DFT results

Formula & Space group & Method & E$_{form}$ [eV atom⁻¹] \\
\hline
MgSn$_{2}$ & P-62m, No. 189 & DFT (PBEsol) & -0.07 \\
YMoGa & P4/nmm, No. 129 & r2SCAN meta-GGA & -0.40 \\
K$_{2}$NaAuO & P4/mmm, No. 123 & r2SCAN meta-GGA & -0.87 \\
ZrIrP & F-43m, No. 216 & DFT (PBEsol) & -0.96 \\